{"compound": "strontium zirconium tantalum oxide Sr2ZrTaO6", "space_group": "P-1", "method": "DFT-r2SCAN", "near-Fermi-level density of states (DOS, window half-width ≈ 0.4 eV) [states/eV per atom]": 0.222}
{"compound": "FeCr2S4", "space_group": "C2/m", "method": "DFT-HSE06", "near-Fermi-level density of states (DOS, window half-width ≈ 0.2 eV) [states/eV per atom]": 0.222}